## the gas-phase dissociation RuF2(CO) → RuF2 + CO
B2GP-PLYP-D3(BJ)//ωB97X-D3(BJ) results
remark: not checked against measurements
bond cleavage energy at 0 K: 1.05 eV

## gas-phase dissociation SnMe2Br2 → SnMe2Br + Br
r2SCAN-D4//ωB97X-D3(BJ) results
remark: not checked against measurements
bond cleavage energy at 0 K: 3.44 eV

## gas-phase dissociation BMe2(SMe) → BMe(SMe) + CH3
PBE0-D3(BJ)//ωB97X-D3(BJ) results
remark: not checked against measurements
bond cleavage energy at 0 K: 4.19 eV

## gas-phase dissociation EtCOOH → CH3CH2CO + OH, parent molecule: propionic acid
B2GP-PLYP-D3(BJ)//ωB97X-D3(BJ) results
remark: not checked against measurements
bond cleavage energy at 0 K: 4.57 eV

## MoHF₄ + F channel of gas-phase MoHF₅ dissociation
r2SCAN-D4//ωB97X-D3(BJ) results
remark: not checked against measurements
bond cleavage energy at 0 K: 3.81 eV

## the gas-phase dissociation Rh(CNMe) → Rh + CNMe, CNMe: methyl isocyanide
CCSD(T)//ωB97X-D3(BJ) results
remark: not checked against measurements; some of this molecule's thresholds have a large triples correction; a ground state's spin is unsure; an atom's spin-orbit lowering may be too small
bond cleavage energy at 0 K: 2.15 eV

## the gas-phase dissociation WHF5 → WHF4 + F
r2SCAN-D4//ωB97X-D3(BJ) results
remark: not checked against measurements
bond cleavage energy at 0 K: 4.69 eV

## (CH₃)₂CHNHC(CH₃)₂ + H channel of gas-phase HNiPr₂ dissociation, parent molecule: diisopropylamine
r2SCAN-D4//ωB97X-D3(BJ) results
remark: not checked against measurements
bond cleavage energy at 0 K: 3.53 eV